Simulation summary

Q: What does r2SCAN+rVV10 give for Ti2HfO6 [P321, #150]?
A: The elongation of the crystal's equilibrium form is 1, the flatness of the equilibrium crystal shape is 1.05, the average surface energy of the equilibrium crystal shape is 1.45 J/m², the formation energy of a 5 nm nanoparticle is -3.399 eV/atom and the particle sphericity from the Wulff construction is 0.95.

Task: estimate the r²SCAN result for Au5Ni3Ca8(001) [Cmm2, #35] (no spin).
Answer: surface energy σ 0.57 J/m²

Q: What does r²SCAN give for Ni8LaP24 [Pm-3, #200]?
A: The magnetic moment is 0.00 μ_B/atom.

Q: What does r2SCAN+rVV10 give for Bi10PdO9Br10 [P-4]?
A: The magnetic moment is 0.00 μ_B/atom.